Simulation summary

- orthorhombic platinum silicide (Pnma), at 12 gigapascals: DFT (PBEsol) calculated E_g 0.00 eV [expt.: PtSi (B31, Pnma) at ambient pressure: band gap = 0 eV (a metal, no gap)]
- hexagonal MnCoGe (P63/mmc), biaxially strained by +2.4% in the (0001) plane: DFT (PBE) mean atomic volume 12.8 Å3/atom